First-principles data

Ag$_{5}$Cu(010) surface (Cm, no. 8), film thickness 5.6 Å
functional: r²SCAN
surface energy: 1.11 J/m²

Cd$_{5}$STe$_{4}$(010) surface (Cm, no. 8), film thickness 9.0 Å
functional: GGA-PBEsol
electron affinity: 3.94 eV

Zr3Pt3ZnAl2 (Amm2), (010) surface, 6.1 Å film
functional: r²SCAN
surface energy: 2.16 J/m²

CrCoPt$_{2}$ (P4/mmm, no. 123), neutral Co antisite on the Pt site, 32-atom cell, chemical potentials of the pure elements
functional: SevenNet-l3i5 (machine-learned potential)
defect formation energy: 0.52 eV

cubic cesium hexabromohafnate(111) surface, film thickness 6.2 Å
functional: HSE
ionization potential: 7.12 eV

9R-barium ruthenium trioxide, Bi-on-Ba substitution (site 2 of 2), 1 in every 6 substituted
functional: HSE
remark: doubtful: the cells may differ in a second way, such as a distortion that only some of them made, so their differences needn't come from the stated change
substitution energy: 4.03 eV

silver antimony ditelluride(010) surface (C2/m, no. 12), film thickness 8.6 Å
functional: revTPSS
remark: doubtful: the gap is so narrow that the bands may be crossed or inverted
calculated band gap: 0.13 eV
measured: bulk AgSbTe2 (rocksalt, Fm-3m): band gap 0.01 eV

Ti$_{6}$CoGa$_{2}$ (P$\bar{6}$2m, no. 189), Mn-on-Ti substitution (14-fold site), x_Mn = 8.33%
functional: r²SCAN+rVV10
density of states within about 0.4 eV of the Fermi level: 0.923 states/eV per atom
spin polarisation near the Fermi level: 5.20 %
largest spin moment on one atom: 3.592 μB

GeSi3 (Pmmn)
functional: PET-OMat-S (machine-learned potential)
volume: 21.1 Å³ per atom

HfIrCoAl(110) surface (F$\bar{4}$3m, no. 216), film thickness 6.5 Å
functional: GGA-PBEsol
surface energy: 2.17 J/m²

Sn$_{3}$Ge$_{2}$ (Imma, no. 74)
functional: SOGGA
volume: 29.5 Å³ per atom

MgLa2Pt2Al3 (Cm), (010) surface, 4.3 Å film
functional: HSE
remark: doubtful: it includes the strain energy of another functional's geometry
surface energy: 1.33 J/m²

Ag$_{17}$Cu$_{3}$ (P1, no. 1), Cd-on-Ag substitution (site 13 of 17), 1 in every 34 substituted
functional: OFR2
density of states within about 0.4 eV of the Fermi level: 0.260 states/eV per atom

TaMn3Ni12 (P4/mmm)
functional: AM05
remark: doubtful: it includes the strain energy of another functional's geometry
energy of formation: -0.14 eV per atom

CrAl(110) surface (P4/nmm, no. 129), film thickness 12.6 Å
functional: r²SCAN
surface energy: 2.09 J/m²

RbMnVCl$_{6}$(11$\bar{2}$0) surface (P312, no. 149), film thickness 12.6 Å
functional: HSE
calculated band gap: 2.60 eV